Computed values

compound  space group  method  formation energy [eV per atom]
BaAg2GeCl6  R3  r²SCAN+rVV10+SOC  -1.38